| formula | space group | theory | E_form [eV per atom] |
|---|---|---|---|
| MgCu2In2 | P-3m1 | DFT (r2SCAN) | -0.12 |
| Tl6AtBr5 | C2/m | r²SCAN+rVV10 | -0.86 |
| KTlSc2S4 | P-6m2 | DFT (r2SCAN) | -1.81 |
| Ba3Ti2MoO9 | C2/m | r²SCAN+U | -3.15 |